Computed values

Task: estimate the DFT-r2SCAN result for Sr2Bi2O2S3 in C2/m.
Answer: elastic constant (C44) 16.7 GPa, elastic constant (C55) 31.4 GPa, elastic constant (C66) 20.7 GPa, elastic constant (C15) 5.6 GPa, elastic constant (C25) 10.2 GPa and elastic constant (C35) 12.7 GPa